Simulation summary

Rb2PbU3O12 (rubidium lead uranium oxide) [R-3m] by DFT (r2SCAN) -> E_form -2.72 eV per atom
Y2MgVO6 (yttrium magnesium vanadium oxide) [P2_1/c] by r²SCAN+U -> E_form -3.38 eV per atom
LiScGe2O6 [P2_1/c] by DFT (r2SCAN) -> E_form -2.44 eV per atom
Na2TlOsBr8 [P2/m] by r²SCAN+rVV10 -> E_form -0.84 eV per atom
Ba6Y3Cu6Co3O22 [P2/m] by r²SCAN+U -> E_form -2.15 eV per atom
C8H16CaO9P2 [C2/c] by r²SCAN+rVV10 -> E_form -0.98 eV per atom
Ba2CaMg3Sn4 intermetallic [P-4m2] by DFT (r2SCAN) -> E_form -0.60 eV per atom
TaIrPd2 intermetallic [Amm2] by DFT (r2SCAN) -> E_form -0.52 eV per atom
Rb3K4O4 (rubidium potassium oxide) [Amm2] by DFT (r2SCAN) -> E_form -1.03 eV per atom
Ti6Ge2Sb [P-62m] by DFT (r2SCAN) -> E_form -0.56 eV per atom
PuTiF6 (plutonium titanium fluoride) [P-1] by r²SCAN+U -> E_form -3.86 eV per atom
K3Np3HfS8 [R-3m] by r²SCAN+rVV10 -> E_form -1.92 eV per atom